crystal & space group & method & result & experiment \\
\hline
hexagonal BCoMn$_{3}$Y & P6/mmm, no. 191 & DFT-r2SCAN & ρ 6.32 g/cc; atomisation energy per atom 4.30 eV atom⁻¹; total DOS at the Fermi energy 0.61 per eV per atom & - \\
monoclinic CoSiTe & P2$_{1}$/c, no. 14 & DFT-r2SCAN & ρ 6.98 g/cc; decomposition energy ΔE$_{d}$ (compound minus competing phases) 170 meV/atom; atomisation energy per atom 4.04 eV atom⁻¹ & - \\
hexagonal CuKTe & P6$_{3}$/mmc, no. 194 & DFT-r2SCAN & ρ 4.45 g/cc; decomposition energy ΔE$_{d}$ (compound minus competing phases) -4 meV/atom; atomisation energy per atom 3.04 eV atom⁻¹ & - \\
orthorhombic AuInSe$_{2}$ & Pccm, no. 49 & r2SCAN+rVV10 & ρ 7.27 g/cc; decomposition energy ΔE$_{d}$ (compound minus competing phases) 18 meV/atom; atomisation energy per atom 3.39 eV atom⁻¹ & - \\
epsilon-FeO(OH) & Pmn21 & r2SCAN+U & ρ 4.43 g/cc & FeO(OH) (goethite (α), Pnma): density = 4.3 g/cm³ (natural mineral) \\
rhombohedral AlCoO$_{3}$ & R3c, no. 161 & r2SCAN+U & ρ 5.22 g/cc; decomposition energy ΔE$_{d}$ (compound minus competing phases) 23 meV/atom & - \\
cubic Li$_{3}$Pd & Fm-3m, no. 225 & DFT-PBE & ρ 3.59 g/cc; decomposition energy ΔE$_{d}$ (compound minus competing phases) -1 meV/atom; atomisation energy per atom 2.44 eV atom⁻¹; total DOS at the Fermi energy 0.27 per eV per atom & - \\
rhombohedral F$_{6}$HgPd$_{2}$ & R3, no. 146 & DFT-r2SCAN & ρ 6.22 g/cc; decomposition energy ΔE$_{d}$ (compound minus competing phases) 71 meV/atom; atomisation energy per atom 2.96 eV atom⁻¹ & - \\
cubic AlLiPt$_{2}$ & Fm-3m, no. 225 & DFT-r2SCAN & ρ 13.27 g/cc; decomposition energy ΔE$_{d}$ (compound minus competing phases) 18 meV/atom; atomisation energy per atom 5.13 eV atom⁻¹; total DOS at the Fermi energy 0.48 per eV per atom & - \\
tetragonal KLaO$_{4}$V & P4/nmm, no. 129 & r2SCAN+U & ρ 5.01 g/cc; decomposition energy ΔE$_{d}$ (compound minus competing phases) 19 meV/atom & - \\
orthorhombic AlReSi & Fdd2, no. 43 & DFT-PBE & ρ 9.75 g/cc; decomposition energy ΔE$_{d}$ (compound minus competing phases) 68 meV/atom; atomisation energy per atom 5.67 eV atom⁻¹ & - \\
rhombohedral F$_{13}$V$_{3}$Zn$_{2}$ & R-3m, no. 166 & r2SCAN+U & ρ 2.02 g/cc; decomposition energy ΔE$_{d}$ (compound minus competing phases) 83 meV/atom & - \\
AgInS2 & I-4m2 & DFT-PBE & ρ 1.70 g/cc; decomposition energy ΔE$_{d}$ (compound minus competing phases) 169 meV/atom; atomisation energy per atom 3.01 eV atom⁻¹ & AgInS2 (chalcopyrite, I-42d): density = 5 g/cm³ (X-ray) \\
cubic Cs$_{3}$FO$_{4}$Se & P-43m, no. 215 & r2SCAN+rVV10 & ρ 4.33 g/cc; decomposition energy ΔE$_{d}$ (compound minus competing phases) 36 meV/atom; atomisation energy per atom 3.80 eV atom⁻¹ & - \\
hexagonal BeCaSi & P6$_{3}$/mmc, no. 194 & DFT-r2SCAN & ρ 2.25 g/cc; atomisation energy per atom 3.91 eV atom⁻¹; total DOS at the Fermi energy 0.21 per eV per atom & - \\
rhombohedral AgI$_{2}$ & R-3m, no. 166 & DFT-PBE & ρ 4.56 g/cc; decomposition energy ΔE$_{d}$ (compound minus competing phases) 59 meV/atom; atomisation energy per atom 1.84 eV atom⁻¹ & - \\